r2SCAN predicts that NiNbB3 (Cmcm) (remark: the crystal is unstable) has a negative of the reaction energy with solid Cu of 0.03 eV per Cu atom.
r2SCAN gives YMoN3 (C2/c) a negative of the reaction energy with solid Cu of 0.00 eV per Cu atom and a first-step copper uptake by weight of starting material of 0.0 %.
r2SCAN gives Ta4Ba3O12 (Im-3m) (remark: the crystal is unstable) a negative of the reaction energy with solid Cu of 0.44 eV per Cu atom.